Calculated properties

the 180° domain wall on (010) in polar orthorhombic (Pca21) ZrO2, with the tetragonal pattern kept and the polar layers in register / HSE06 on r²SCAN+rVV10 geometries (remark: not checked against measurements) / calculated bandgap energy (of a single domain, on the supercell's k-mesh) 5.53 eV / calculated bandgap energy (with the walls, on the supercell's k-mesh) 5.53 eV / VBM shift relative to a single domain 0.03 eV / ΔE_c relative to a single domain 0.03 eV
Pca2₁ Hf0.5Zr0.5O2, ε_biax = -2%, (111) film, one Hf16Zr16O64 SQS, monodomain, axes: 1 long, 3 along P (P = 0 in fluorite) / LDA (remark: not checked against measurements) / stiffness coefficient C11 460 GPa / stiffness coefficient C22 421 GPa / stiffness coefficient C33 384 GPa / stiffness coefficient C23 146 GPa / stiffness coefficient C13 154 GPa / stiffness coefficient C12 200 GPa
aqueous cleavage of the Si-O bond of Si(OH)2-O in the ring Si(OH)2O(Si(OH)2O)3 (a cluster model of SiO2) by HF, extra explicit waters: 3, etchant: 1 M, mechanism: associative, path: alternative to the lowest found / PBE0-D3(BJ)/SMD//B3LYP-D4 (remark: this method missed its lab check) / maximum Gibbs energy rise from the reactants or any minimum to a later transition state at 25 °C 58.0 kJ/mol
Si dangling bond (backed by three O) with added H near the interface of nitrided SiO2 on Si(110), within non-crystalline SiO2, 6.1 Å from interface no. 1 / r2SCAN (remark: one site in one model; a lower structure may be missing; the same calculation in HSE06 missed its lab check) / defect passivation energy with chemical potentials set by H2 molecules (Fermi energy at Si midgap, negative if exothermic) -1.88 eV